With DFT-PBEsol, we obtain for Eu substituting for K in KTlCl2 (space group R3m) (1 in 7) an energy of substitution of -0.39 eV.
Calculations on As_{Se} in tetragonal copper cadmium germanium selenide (site fraction 1/16) with DFT-r2SCAN yield an energy of substitution of 1.03 eV.
With DFT-PBEsol, we obtain for Fe_{Pd} (site 4 of 4) in Pd9ZnZr2 (space group P4/mmm) (site fraction 1/36) an energy of substitution of 0.94 eV.
With MACE-MPA-0 (machine-learned potential), we obtain for Ag_{Hg} (site 2 of 4) in Cd2Hg4MgTe7 (space group P1) (site fraction 1/8) an energy of substitution of 0.07 eV.
With DFT (LDA), we obtain for In_{Si} in ordered Si0.5Ge0.25Sn0.25 (space group Fmm2) (site fraction 1/16) (remark: doubtful) an energy of substitution of 0.30 eV.
Calculations on Zn_{In} (site 2 of 3) in Hf6In5Sb (space group Cmmm) (site fraction 1/15) with DFT-HSE06 (remark: doubtful: it includes the strain energy of another functional's geometry) yield an energy of substitution of 0.34 eV.
With DFT-HSE06, we obtain for Cd_{Ca} in Ca2Ga2O5 (space group Ima2) (site fraction 1/8) an energy of substitution of 4.33 eV.
Calculations on Si_{Ga} in CdGa2O4 (cadmium gallium oxide) (space group P-42m) (site fraction 1/8) with r2SCAN+D3(BJ) (remark: doubtful) yield an energy of substitution of -2.06 eV.
Calculations on In_{Tl} in BaS2Tl2 (space group R-3m) (site fraction 1/14) with BEEF-vdW (remark: doubtful: it includes the strain energy of another functional's geometry) yield an energy of substitution of 0.16 eV.
Calculations on In substituting for Pb in SrPb2Te3 (space group C2/m) (1 in 10) with mBEEF (remark: doubtful: it includes the strain energy of another functional's geometry) yield an energy of substitution of 0.69 eV.
With DFT-PBEsol, we obtain for La_{Ta} in MoNTa (space group P4/nmm) (site fraction 1/8) an energy of substitution of 1.67 eV.
Calculations on Cu_{Os} in B4OsPu (space group Cmmm) (site fraction 1/4) with DFT-PBEsol (remark: not the ground state) yield an energy of substitution of 0.94 eV.
With MS0, we obtain for As_{O} in zircon-type ZrSiO4 (site fraction 1/32) (remark: doubtful: it includes the strain energy of another functional's geometry) an energy of substitution of 9.37 eV.
Calculations on Pd_{Cu} in stannite CdCu2GeTe4 (site fraction 1/8) with r2SCAN+rVV10 (remark: doubtful: it includes the strain energy of another functional's geometry) yield an energy of substitution of 0.28 eV.
Calculations on Ga substituting for Cu in Cu3N (space group Pm-3m) (1 in 24) with SCAN+rVV10 (remark: doubtful: it includes the strain energy of another functional's geometry) yield an energy of substitution of 0.43 eV.
Calculations on Nb substituting for Ta in Ta4FeP (space group P4/mcc) (1 in 16) with PET-MAD-S 1.6 (machine-learned potential) yield an energy of substitution of 0.02 eV.
With vdW-DF-cx, we obtain for Cu_{Ni} (site 2 of 2) in Ni3V2O8 (nickel orthovanadate) (space group Cmce) (site fraction 1/6) (remark: doubtful: it includes the strain energy of another functional's geometry) an energy of substitution of 0.80 eV.
Calculations on Zn_{Hf} (10-fold site) in Hf3Te2 (space group I4/mmm) (site fraction 1/15) with PET-OMat-S (machine-learned potential) (remark: doubtful: it includes the strain energy of another functional's geometry) yield an energy of substitution of 0.74 eV.
Calculations on In_{Hf} (site 2 of 2) in ordered Hf0.8Zr0.2S2 (space group P-3m1) (site fraction 1/12) with r2SCAN+rVV10 yield an energy of substitution of 4.86 eV.
With DFT-r2SCAN, we obtain for K_{Bi} in Bi2O9Si3 (space group P6_3/m) (site fraction 1/4) an energy of substitution of 2.11 eV.
With SevenNet-0 (machine-learned potential), we obtain for F substituting for C in Ti3TaC2 (space group P63/mmc) (1 in 16) an energy of substitution of -2.51 eV.
With PET-OMat-S (machine-learned potential), we obtain for As_{Sn} (next to 6 Ag and 6 Sn) in Ag5Pd4Sn3 (space group P3m1) (site fraction 1/12) an energy of substitution of 0.21 eV.
With DFT-HSE06, we obtain for As_{O} (5-fold site) in BaAl2O4 (barium aluminum oxide) (space group P6_322) (site fraction 1/24) (remark: doubtful: it includes the strain energy of another functional's geometry) an energy of substitution of 6.94 eV.
Calculations on In_{Al} in AlO6Sc2Y (space group R3) (site fraction 1/4) with DFT-HSE06 yield an energy of substitution of 3.56 eV.
With PET-OMat-S (machine-learned potential), we obtain for Sb_{Al} in rock salt aluminium nitride (site fraction 1/27) an energy of substitution of 7.84 eV.
Calculations on Sn_{Mg} (next to 2 Ga, 8 Mg and 2 Zn) in GaMg6Zn (space group Fmmm) (site fraction 1/24) with DFT-PBEsol (remark: doubtful: it relaxed to a cell whose proportions differ from the given one's by over 8%) yield an energy of substitution of -0.21 eV.
Calculations on Cu_{Co} in CoRhTa4 (space group P4/mcc) (site fraction 1/4) with DFT (LDA) (remark: doubtful: it includes the strain energy of another functional's geometry) yield an energy of substitution of 1.27 eV.
With HSE06+D3(BJ), we obtain for P_{S} (site 1 of 2) in AsS (arsenic(II) sulfide) (space group P2_12_12_1) (site fraction 1/16) (remark: doubtful: it includes the strain energy of another functional's geometry) an energy of substitution of 1.71 eV.
With DFT-PBEsol, we obtain for Ag_{Pt} in IrMgPtZn (space group F-43m) (site fraction 1/8) an energy of substitution of 1.00 eV.
Calculations on P_{Se} (site 4 of 4) in Se4SnZr (space group Cmc2_1) (site fraction 1/24) with rVV10 (remark: doubtful) yield an energy of substitution of 1.01 eV.
Calculations on Sn_{Fe} in FePt3 (space group P4/mmm) (site fraction 1/8) with DFT-r2SCAN yield an energy of substitution of -0.19 eV.
Calculations on Au substituting for Mn in HMnNiO3 (space group Cmc21) (1 in 4) with r2SCAN-L (remark: doubtful: it includes the strain energy of another functional's geometry) yield an energy of substitution of 4.70 eV.